## aluminum nitride, P dopant on a N site (PN), charge +1, spin 1/2, about C3v symmetry, nucleus: Al with 3 N at 1.85 to 1.88 Å and 1 P at 2.22 Å, 2.22 Å from the atom with the most spin, mean of 3 alike
r2SCAN on HSE06 geometries results
remark: the isotropic part lacks core polarization
²⁷Al isotropic hyperfine coupling constant: -12.8 MHz
axial hyperfine coupling constant b of ²⁷Al with A∥ = a + 2b: 1.27 MHz

## alpha-aluminum oxide (space group #167), complex of an Al vacancy and a C dopant on an Al site (VAl–CAl), charge +1, spin 3/2, about C1 symmetry, nucleus: Al with 6 O at 1.89 to 1.95 Å, part of the defect, 3.71 Å from the atom with the most spin
HSE results
remark: a state with opposed spins is lower; the ground state is unsure; the isotropic part lacks core polarization
²⁷Al isotropic hyperfine coupling constant: -0.11 MHz
axial hyperfine coupling constant b of ²⁷Al with A∥ = a + 2b: 0.18 MHz